{"formula": "Rh-Pd compound RhPd2", "sg": "Immm, No. 71", "xc": "r2SCAN", "total magnetic moment per atom [μ_B/atom]": 0.79}
{"formula": "Ba2NbOS3", "sg": "Immm, No. 71", "xc": "r2SCAN", "total magnetic moment per atom [μ_B/atom]": 0.00}